DFT results

Crystal	Space group	System	Functional	Remark	Electron effective mass [mₑ]
SnO	Pca21	sheet, 2 layers	hybrid DFT (HSE06)	-	0.52
Hf4ZrS4Se6	Cm	-	mTASK	doubtful	0.57
LiAuP2	C2/m	-	TM	doubtful: the gap is so narrow that the bands may be inverted	0.20
Sr2AlGeAs	P21/m	-	DFT (r2SCAN)	-	0.42